Computed values

## bare NiSi(010), in the setting Pnma, whose b is the shortest axis, surface Si atom (bonded to 4 Ni and Si, and to Si of the adsorbate; 0.1 Å above the adsorbate-free surface's top heavy atom) beside intact adsorbed SiH3Cl, coverage 0.89 per nm²
r2SCAN on r2SCAN+rVV10 geometries results
remark: the thin slab distorts; the surface is metastable, as it has a lower form; partly dissociated, with a bond stretched by over 18%; at best metastable, as a reacted form is lower
Si Bader charge (ground state): 0.35 e
Si Bader charge (core-hole state, incl. hole charge): -0.74 e

## Ge(111), with one H on each top Ge atom, etch step (*Ge)3GeH + H2O(g) + H2O(g) → (*Ge)3Ge(OH) + H2(g) + H2O(g) (H2O replacing H, with a second H2O as the proton's relay), 1.25 nm² cell
r2SCAN+rVV10 results
remark: its k-points omit Γ, so the gap may be too wide
highest occupied level of the slab relative to the vacuum level before reaction: -4.69 eV
lowest unoccupied level of the slab relative to the vacuum level before reaction: -3.21 eV
position of the slab's highest occupied electronic level after the step and loss of any gaseous product (vacuum level set to zero): -4.76 eV

## hydroxylated monoclinic ZrO2(-111), with 4.5 bridging OH per nm², surface Zr atom (bonded to 6 O, and to F of the adsorbate; 1.5 Å below the adsorbate-free surface's top heavy atom) beside reacted XeF2 (split into Xe (with no bond to the surface) and 2 × F (on Zr)), coverage 0.75 per nm²
PBEsol ΔSCF on r2SCAN+rVV10 geometries results
remark: its lab check passed, but had no case like this; its calibration, in a metal, may not carry over; other products may be lower; less sure for a transition metal in a compound
binding energy E_b of the zirconium 3d5/2 level with respect to the vacuum level of the surface without adsorbates (calibrated to one measured line): 185.66 eV

## a free-standing (001) film of 6 cation layers cut from monoclinic (P21/c) HfO2, with 2 × (O replaced by 2 F) on each face per 26 Å² cell
r2SCAN+rVV10 results
remark: not checked against measurements
Δd_1,2/d_bulk (cation layers counted from the surface, average of both surfaces): 1.5 %
Δd_2,3/d_bulk (cation layers counted from the surface, average of both surfaces): 0.0 %
Δd_3,4/d_bulk (cation layers counted from the surface, average of both surfaces): 0.0 %

## gas-phase ion-pair formation e⁻ + RhCp(CO)(NMe3) → Rh(CO)(NMe3)⁺ + Cp⁻ + e⁻
r2SCAN-D4//ωB97X-D3(BJ) results
remark: not checked against measurements; a ground state's spin is unsure
thermochemical threshold at 0 K: 7.98 eV

## ordinary Si–Si bond in the vicinity of the Si(001)/SiO2 interface, 0.2 Å into the amorphous SiO2 from interface 2, total charge 0, reaction: Si-Si + NH3 → Si-NH2 + H-Si
HISS results
remark: one path at one site in one model; the bonds that change differ from those named; not checked against measurements
energy barrier from the initial state to the transition state: 3.32 eV
reverse activation energy: 1.09 eV
reaction energy: 2.23 eV

## ordered Hf0.5Zr0.5O2 in Pc, point defect F_{O}, polar orthorhombic phase, Hf and Zr in alternate (001) planes, charge 0, spin 1/2, on the O site with 1 Hf and 2 Zr at a mean 2.11 Å, about C1 symmetry, nucleus: F with 2 Zr at 2.20 to 2.30 Å, 1 Hf at 2.23 Å and 1 O at 2.47 Å, part of the defect, 2.2 Å from the atom with the most spin
PBEsol on HSE06 geometries results
remark: in a test radical the isotropic part was over 25% off the all-electron value
Fermi contact hyperfine constant for ¹⁹F: -1.09 MHz
axial component b of the fluorine-19 hyperfine interaction (A∥ = a_iso + 2b): 6.08 MHz

## amorphous Ga-Zn oxide (Ga:Zn = 2:1), O atom (bonded to 3 Ga; 2.88 Å from the defect) at an O vacancy holding one H (charge +1; as H on metal; the missing O was bonded to 2 Ga and 1 Zn; nearest metals Ga at 1.8 Å, Zn at 2.2 Å, Ga at 2.8 Å, Ga at 3.1 Å and Ga at 3.3 Å)
r2SCAN results
remark: such values missed their lab check; a learned potential made the glass
electric quadrupole coupling constant C_Q of the O-17 nucleus: 6.14 MHz
quadrupolar asymmetry: 0.31

## single Rh adatom at an Cu-substituted B-type step of Rh(111), with every second edge atom replaced by Cu
transition-state theory on RPBE with PBEsol's prefactor results
remark: the same calculation in r2SCAN+rVV10 missed its lab check on barriers; the adatom is metastable, as it's lower once it enters or rearranges the surface; the added element's arrangement is assumed
hopping rate per path for step descent at 25 °C: 0.0011 s⁻¹
hopping rate per path for step descent at 100 °C: 1.2 s⁻¹
hopping rate per path for step descent at 250 °C: 3800 s⁻¹
hopping rate per path for step descent at 400 °C: 330000 s⁻¹

## N dangling bond (backed by two Si) near the interface of Si3N4 on Si(001), z = 0.1 Å into amorphous Si3N4, with z = 0 at interface 2
r2SCAN results
remark: one site in one model; shallow levels aren't counted
stable charge state throughout the Si band gap: -1 e

## F_O in amorphous In-Zn oxide (In:Zn = 1:2), at an O site originally bonded to Zn at 1.93 Å, Zn at 2.07 Å, Zn at 2.07 Å, Zn at 2.15 Å, Zn at 2.16 Å
DD-PBE0 results
remark: a learned potential made the glass; not checked against measurements; one site in one model
ΔE for filling V_O with ½F2 (q = 0 → +1, E_F = E_CBM, negative if favorable): -4.11 eV
ΔE for filling V_O with ½F2 (q = +2 → +1, E_F = E_CBM, negative if favorable): -3.27 eV

## 4H-SiC(0001), with one H on each top Si atom, after adsorbing 4.1 HCl per nm², reaction HCl(g) → HCl(surface, split or whole), surface area of 0.98 nm² per cell
RPBE//r2SCAN+rVV10 results
remark: r2SCAN+rVV10 missed its lab check on metals; a rebuilt layer, which a real surface needn't reach; on the hexagonally stacked one of this polytype's two terraces
average reaction energy from zero to this coverage: -0.17 eV
mean differential reaction energy over the coverage step from 3.1 per nm² to this coverage: -0.37 eV